gaseous Zr(NH2)2(NMe2)2⁻, doublet, anion of: diamidobis(dimethylamido)zirconium | ωB97X-D3(BJ) (remark: more diffuse functions might bind the anion more; the ion is at best metastable) | zero-point energy: 5.651 eV